Computed values

Crystal; Symmetry; System; expt.; Theory; Result
MgCd₅Pt₄Au₂; I4/mmm; -; -; r²SCAN; "density of states within about 0.4 eV of the Fermi energy 0.263 states/eV per atom; maximum zone-centre phonon frequency ω_max of the modelled cell 263.2 cm-1; mixing energy relative to Mg₃Pt₂Au and Cd₃Pt₂Au in the P4/mmm structure -4.986 meV atom⁻¹"
Pt₅Ga; P-1; -; -; HSE06; density of states within about 0.4 eV of the Fermi energy 0.637 states/eV per atom
MnCo; P4/mmm; -; -; SOGGA; "density of states within about 0.4 eV of the Fermi energy 1.347 states/eV per atom; spin polarization near the Fermi level 20.59 %; maximum spin magnetic moment on a single atom 0.833 μ_B"
ordered Zr₀.₂₅Ti₀.₇₅Te₂; R-3m; uniaxial strain ε = -1% along [1-100]; -; LDA; density of states within about 0.4 eV of the Fermi energy 0.491 states/eV per atom
ordered TaSe₀.₇₅S₁.₂₅; Cm; -; -; TASK; density of states within about 0.4 eV of the Fermi energy 0.443 states/eV per atom
TiRh; Cmmm; -; -; optB88-vdW; density of states within about 0.4 eV of the Fermi energy 1.038 states/eV per atom
VZr2Se6; P-31m; -; -; rVV10; "density of states within about 0.4 eV of the Fermi energy 0.487 states/eV per atom; spin polarization near the Fermi level 70.28 %; VRH shear modulus G 20.43 GPa; Young's modulus (Voigt–Reuss–Hill average) 51.95 GPa; elastic stiffness constant C11 96.99 GPa; elastic stiffness constant C12 25.72 GPa"
Sc₃Ti₃W₂Zn₄; I4/mmm; -; -; r2SCAN+D3(BJ)-ATM; "density of states within about 0.4 eV of the Fermi energy 0.882 states/eV per atom; spin polarization near the Fermi level 3.14 %; maximum spin magnetic moment on a single atom 1.159 μ_B"
CuPbSeTe; Amm2; -; -; r2SCAN+rVV10; "density of states within about 0.4 eV of the Fermi energy 0.408 states/eV per atom; maximum zone-centre phonon frequency ω_max of the modelled cell 191.4 cm-1"
HfV₃B₈; P6/mmm; -; -; HSE06; density of states within about 0.4 eV of the Fermi energy 0.267 states/eV per atom
Mn₂CoNi₉; P-3m1; -; -; r²SCAN; "density of states within about 0.4 eV of the Fermi energy 0.702 states/eV per atom; spin polarization near the Fermi level -55.56 %; maximum spin magnetic moment on a single atom 3.647 μ_B"
L10 MnPd; -; +1% isotropic strain within the (001) plane; unstrained MnPd (CuAuI type, P4/mmm): ordered moment = 4.4 μB (for Mn, 298 K, neutron diffraction); r2SCAN+SOC; "density of states within about 0.4 eV of the Fermi energy 0.322 states/eV per atom; maximum spin magnetic moment on a single atom 4.147 μ_B; maximum absolute site-resolved orbital moment m_orb 0.005 μ_B"
Ta₂WMoSe₈; P3m1; -; -; optB88-vdW; density of states within about 0.4 eV of the Fermi energy 0.371 states/eV per atom
HfZrNi₄Cu₆; Immm; -; -; PBEsol; "density of states within about 0.4 eV of the Fermi energy 0.583 states/eV per atom; VRH shear modulus G 77.65 GPa; Young's modulus (Voigt–Reuss–Hill average) 203.5 GPa; maximum zone-centre phonon frequency ω_max of the modelled cell 374.1 cm-1; mixing energy relative to ZrNi₂Cu₃ and HfNi₂Cu₃ in the P6/mmm structure 0.218 meV atom⁻¹; Poisson's ratio ν_H in the Hill approximation 0.310"
LiS8; C2/m; -; -; HSE06+D3(BJ); density of states within about 0.4 eV of the Fermi energy 0.200 states/eV per atom
Sc₄ZrTiIn₆; I4/mmm; -; -; WC; "density of states within about 0.4 eV of the Fermi energy 0.901 states/eV per atom; maximum spin magnetic moment on a single atom 0.017 μ_B"